DFT results

With PET-OMAD-S (machine-learned potential), we obtain for monoclinic YInSc2N4 (P2/m) a bulk modulus B of 182 GPa.
With PBEsol, we obtain for monoclinic Au2ScLaO6 (P2/m) a bulk modulus B of 111 GPa.
Calculations on CoPtSi4 (R-3m) with PBEsol yield a bulk modulus B of 178 GPa.
With EAM (force field), we obtain for orthorhombic W3Ta (Cmcm) a bulk modulus B of 276 GPa.
With PBEsol, we obtain for orthorhombic Sn5Ge4Si (Imm2) a bulk modulus B of 53 GPa.
Calculations on Ga4P2AsSb (Pmm2) with PET-MAD-S 1.6 (machine-learned potential) yield a bulk modulus B of 65 GPa.
With PET-OMat-S (machine-learned potential), we obtain for rhombohedral Ag2V2C (R-3m) a bulk modulus B of 119 GPa.
Calculations on monoclinic AlTlCl2F4 (C2/m) with PET-MAD-S 1.6 (machine-learned potential) yield a bulk modulus B of 34 GPa.
With PET-MAD-S 1.6 (machine-learned potential), we obtain for hexagonal NbTiSiC (P63mc) a bulk modulus B of 176 GPa.
With r2SCAN+rVV10, we obtain for trigonal SnTiO (P3m1) a bulk modulus B of 51 GPa.
With vdW-DF-cx, we obtain for Sr2SBr2 (R-3m) a bulk modulus B of 19 GPa.
With PET-MAD-S 1.6 (machine-learned potential), we obtain for tetragonal LiSrBa (I4mm) a bulk modulus B of 11 GPa.